Calculated properties

Within PBEsol, LaN₂(110) surface [Fm-3m, cubic] (8.1 Å slab) (remark: doubtful: the cells may differ in a second way, such as a distortion that only some of them made, so their differences needn't come from the stated change) is found to have a work function φ of 1.84 eV. Within PBEsol, Fe₂Ge(10-10) surface [P-62m, hexagonal] (11.4 Å slab) is found to have a work function φ of 4.76 eV. The (100) surface of Co5NiAl6 [P2/m] (12.0 Å film) was studied in r²SCAN, where its work function φ equals 4.91 eV. TiAl₅(100) surface [C2/m, monoclinic] (11.7 Å slab) was studied in PBEsol, where its work function φ equals 4.06 eV. Heusler YAg₂In(110) surface (4.9 Å slab) was studied in HISS, where its work function φ equals 3.69 eV. Within r²SCAN, TiRh₅(100) surface [Cmmm, orthorhombic] (7.6 Å slab) is found to have a work function φ of 4.70 eV. Within rev-vdW-DF2, BaPdAgZn(11-20) surface [R3m, rhombohedral] (9.0 Å slab) is found to have a work function φ of 3.39 eV. A (001)-oriented slab of TaV₅W₆ (~13 Å thick ({110} of the parent cubic lattice), outermost V replaced by Ti) was studied in r²SCAN, where its work function φ equals 4.86 eV. Within HISS, TaFe(110) surface [Pm-3m, cubic] (10.7 Å slab) (remark: doubtful) is found to have a work function φ of 4.44 eV. Y₂PtSi(001) surface [P2₁/m, monoclinic] (21.9 Å slab) was studied in r²SCAN, where its work function φ equals 2.32 eV. Within LDA, a (10-10)-oriented slab of ScCoGe (thickness: approx. 11 Å, indexing: ordered cell, substitution: Ti for outermost Sc) (remark: doubtful) is found to have a work function φ of 4.06 eV. SrSnS₂(100) surface [Pmn2₁, orthorhombic] (6.2 Å slab) was studied in HISS, where its work function φ equals 3.38 eV. Within HSE06, the (10-10) surface of TaAgS2 [P63/mmc] (11.4 Å film) (remark: doubtful: the k-mesh, or the interpolation on it, may be too coarse) is found to have a work function φ of 4.37 eV. Hf₃MnN(110) surface [Cmcm, orthorhombic] (9.3 Å slab) was studied in PBEsol, where its work function φ equals 3.50 eV. Within HSE06, ScNi₂Sb(11-20) surface [P6₃/mmc, hexagonal] (10.5 Å slab) is found to have a work function φ of 4.21 eV. Within HSE06, a (010)-oriented slab of Hf₃Ti₂In (thickness ≈ 13 Å, indexed as {110} in the underlying tetragonal cell, Al substituted for the outermost Ti) is found to have a work function φ of 4.16 eV. Within LDA, CsRbAuP(010) surface [Ama2, orthorhombic] (11.4 Å slab) is found to have a work function φ of 1.05 eV. SrPd₂ZnAl(100) surface [I-4m2, tetragonal] (6.3 Å slab) was studied in r²SCAN, where its work function φ equals 3.67 eV. TiNb₄Mo₅(110) surface [P4/mmm, tetragonal] (9.0 Å slab) was studied in r2SCAN+rVV10+SOC, where its work function φ equals 4.60 eV. Within HISS, Ba₂Mg₆Sn₃(10-10) surface [P-62m, hexagonal] (22.7 Å slab) is found to have a work function φ of 3.05 eV. Within rMS-RPBEl, a (001) film of IrRh2 (about 11 Å thick, with Pt for the outermost Ir) is found to have a work function φ of 5.25 eV. Within LDA, BaAgZn₂(11-20) surface [R3m, rhombohedral] (6.7 Å slab) is found to have a work function φ of 2.65 eV. Within r²SCAN, the (10-10) surface of Mg3TiRh4 [R-3m] (3.8 Å film) is found to have a work function φ of 3.99 eV. The (11-20) surface of V4AuSiC2 [P-6m2] (4.4 Å film) was studied in PBEsol, where its work function φ equals 4.22 eV. TiRu₂Ge(110) surface [Fm-3m, cubic] (4.3 Å slab) was studied in PBEsol, where its work function φ equals 4.47 eV. platinum monoboride(100) surface [I4/mmm, tetragonal] (9.5 Å slab) was studied in PBEsol, where its work function φ equals 5.25 eV. Within r²SCAN, MnCo₃Al₄(110) surface [P4/mmm, tetragonal] (10.0 Å slab) (remark: doubtful) is found to have a work function φ of 4.75 eV. Within HISS, the (010) surface of Y7Pd2S2 [Imm2] (14.9 Å film) is found to have a work function φ of 3.65 eV. NiZn₁₃(100) surface [C2/m, monoclinic] (10.4 Å slab) was studied in HISS, where its work function φ equals 4.56 eV. The (100) surface of NdRh2B2C [I4/mmm] (3.8 Å film) was studied in r²SCAN, where its work function φ equals 3.78 eV. The (11-20) surface of InAu2Sb [P-6m2] (6.5 Å film) was studied in r²SCAN, where its work function φ equals 4.63 eV. Within HSE06, a (100) film of RuRh3 (about 8 Å thick, with Os for the outermost Ru) is found to have a work function φ of 5.34 eV.